Computed values

According to DFT-PBEsol, the band of the symmetric In-O stretch of OH bonded to In (mixed with the bend of OH bonded to In and Si; one mode per cell) at the reacting site before the step In-O-H* + HfCl4 → In-O-HfCl3* + HCl (earlier: InMe3 binds at O-H and loses Me as CH4, then H2O replaces the grafted group's Me with OH, releasing CH4 (twice)) on alpha-cristobalite SiO2 (101) surface carrying 4.9 × 10¹⁴ single silanols/cm² (1.6 nm² cell) has an average length of the stretching bonds of 2.023 Å.